Compound	Case	Functional	Remark	C_Q(¹¹⁵In) [MHz]	Asymmetry parameter of the nuclear quadrupole interaction
In-Ga-Zn oxide (amorphous, 3:1:1 metal atomic ratio)	In atom (bonded to 5 O at 2.07 to 2.26 Å), non-defective cell, melt-quench realization 1	r2SCAN	such values missed their lab check, which had only other elements; a learned potential made the glass	181	0.25